At the PBEsol level, trigonal ordered AlP0.5Sb0.5 in P3m1 (uniaxial [11-20] strain of -1.5%) shows a volume of 24.4 Å³ per atom. At the r2SCAN level, trigonal YSc2S3 in P-3m1 shows a volume of 18.8 Å³ per atom. At the HSE06 level, rhombohedral ordered Ge0.6Si0.4 in R-3m ((0001) in-plane biaxial strain of +3%) shows a calculated band gap of 0.59 eV. Experiment gives Ge0.6Si0.4 (alloy, amorphous) an optical gap of 1.41 eV (film, hydrogenated alloy). According to MS-PBEl, cubic ZnTiF6 in Fm-3m (+3% biaxial strain in (001), no Poisson relaxation) has an energy relative to the unstrained cell of 13.80 meV/atom and a mean in-plane stress, positive in tension of 4.797 GPa. At the PET-OMAD-S (machine-learned potential) level, monoclinic Mg2NbN3 in C2/c shows a volume of 12.2 Å³ per atom. According to PBEsol, Sr3GaO in Pm-3m has a lowest optical phonon at the zone centre (negative if imaginary) of 72.47 cm⁻¹. According to r2SCAN+rVV10, monoclinic TaMoIr10 in C2/m (remark: doubtful: it includes the strain energy of another functional's geometry) has a formation energy of -0.34 eV per atom. According to PBEsol, Pd2In3 in P-3m1 (+1.2% uniaxial strain along [0001]) has a volume of 19.7 Å³ per atom. According to PBEsol, TlSiP in R3m has a volume of 24.4 Å³ per atom. According to r2SCAN, rhombohedral ordered GaP0.5Sb0.5 in R3m ((0001) in-plane biaxial strain of -1.2%) has a volume of 24.0 Å³ per atom. At the r2SCAN-L level, monoclinic ordered CaGa1.5Al0.5 in Cm shows a density of states within about 0.2 eV of the Fermi level of 0.325 states/eV per atom. According to PBEsol, Lu2NS in R3m (on the lattice of Sc2NS) has a resistivity at 300 K of 20.5 μΩ cm.